Calculated properties

r²SCAN run on sigma-5 (210)[001] symmetric tilt grain boundary in fcc Al with Si impurity, solute on the Al site 2.9 Å away from the interface plane, boundary area of 0.89 nm² per solute atom (remark: this method missed its lab check) finished: segregation energy relative to a substitutional site in bulk Al (negative = favorable segregation) = -0.03 eV